DFT results

Task: estimate the GGA-PBE result for the orthorhombic IrCo$_{2}$Al(010) surface (Immm) (6.1 Å film).
Answer: E$_{vac}$ − E$_{F}$ 4.86 eV

Task: estimate the DFT-LDA result for a two-dimensional crystal of 1T-VTe$_{2}$ (5 layers).
Answer: density of states within about 0.2 eV of the Fermi energy 0.869 states/eV per atom and maximum atom-resolved spin moment 0.000 Bohr magnetons

Task: estimate the PBE+D3(BJ) result for tetragonal CsK$_{2}$TeH (P4/mmm) (remark: doubtful: the cell and its end members may not have kept one structure).
Answer: K$_{3}$TeH–Cs$_{3}$TeH mixing energy (Pm$\bar{3}$m endmembers as reference) 44.38 meV atom⁻¹

Task: estimate the GGA-PBEsol result for a (101)-cut slab of TiSb$_{2}$ (about 11 Å thick, with Pb for the outermost Sb).
Answer: average nearest-neighbor distance 2.779 Å, vertical distance between the top and bottom atoms 9.499 Å and separation between a replacement atom and the closest atom in the rest of the thin film 2.841 Å

Q: What does PBE+D3(BJ) give for F on the O site ($\mathrm{F_{O}}$) (site 3 of 4) in a sheet of CuGaO$_{2}$ (6.25% F) (remark: doubtful)?
A: The E$_{vac}$ − E$_{F}$ is 4.94 eV.

Q: What does GGA-PBE give for monoclinic SnGeS$_{3}$Se (C2/m)?
A: The heat of formation is -0.34 eV atom⁻¹.

Task: estimate the DFT-LDA result for a two-dimensional crystal of monoclinic SnMoS$_{4}$ (Cm) (1 layer).
Answer: E$_{vac}$ − E$_{F}$ 6.06 eV

Q: What does r2SCAN meta-GGA give for In2AsSb (P3m1)?
A: The lattice parameter along the a axis is 4.468 Å and the c lattice constant is 7.363 Å.